Computed values

We ran r2SCAN on HSE06 geometries on titanium-site aluminum (AlTi) in tetragonal TiSrO3 in I4/mcm (charge +1, spin 1, about C1 symmetry, nucleus: Sr with 12 O at 2.66 to 2.86 Å, 2.84 Å from the atom with the most spin) (remark: some of the distortion may be the host's own) and found that its electric quadrupole coupling constant of strontium-87 is 11.1 MHz and its Voronoi spin population of the atom is -0.005 electrons.